{"compound": "bare InAs(110)", "system": "surface In atom (bonded to 3 As, and to N of the adsorbate; 0.3 Å below the adsorbate-free surface's top heavy atom; one of 2 alike) beside the adsorbed product of the step N2H4 → NHNH2* + H* (N2H4 dissociates at a bond to H), coverage 0.64 per nm²", "method": "r²SCAN ΔSCF on r²SCAN+rVV10 geometries", "remark": "its lab check passed, but had no case like this; the product may have lower forms", "In 3d5/2 chemical shift referenced to the substrate's own In 3d5/2 line [eV]": -0.05, "ΔBE_initial(In 3d5/2) vs. substrate peak [eV]": -0.30, "final-state contribution to the In 3d5/2 core-level shift relative to the substrate peak [eV]": 0.25}